formula	symmetry	system	theory	result
Cd3Te2Se (010) surface	Cc	Cd-terminated, with Te beneath, from the bulk band edges	r2SCAN+rVV10	EA 4.6 eV
Sr2FeNbO6	Fm-3m	(100) surface, ending in Sr2O2 over FeNbO4, from the bulk band edges	r2SCAN+U	ionization potential (IP) 4.3 eV